DFT results

Calculations on a sheet of PbFI with DFT-PBEsol yield an average in-plane Young's modulus of the sheet of 46.78 N/m.